Calculated properties

PBEsol gives orthorhombic BaAg2SnO4 (space group I222) a heat of formation of -1.30 eV per atom.
r2SCAN predicts that tetragonal ZnGa2ZrN4 (space group I-4) has a heat of formation of -0.80 eV per atom.
r2SCAN gives tetragonal AgNi7 (space group P4/mmm) a heat of formation of 0.11 eV per atom.
PBEsol predicts that hexagonal Ta4Nb3 (space group P6/mmm) has a heat of formation of 0.15 eV per atom.
r2SCAN gives orthorhombic Be4TeSe3 (space group Amm2) a heat of formation of -0.73 eV per atom.
PBEsol predicts that In4AlSb5 (space group I-4) has a heat of formation of -0.08 eV per atom.
optB86b-vdW predicts that BaSr2Cd (space group I4/mmm) (remark: doubtful: it includes the strain energy of another functional's geometry) has a heat of formation of -0.18 eV per atom.
LDA gives rhombohedral Sc2AlGaN4 (space group R3m) a heat of formation of -1.83 eV per atom.
PBEsol predicts that tetragonal TiVCN (space group P4mm) has a heat of formation of -1.14 eV per atom.
MACE-MPA-0 (machine-learned potential) gives V7Cu (space group Im-3m) a heat of formation of 0.04 eV per atom.
HSE06 gives tetragonal Li2ZnSnTe4 (space group I-42m) (remark: doubtful: it includes the strain energy of another functional's geometry) a heat of formation of -0.67 eV per atom.
HSE06 predicts that Mg2MoPt3 (space group P4/mmm) has a heat of formation of -0.71 eV per atom.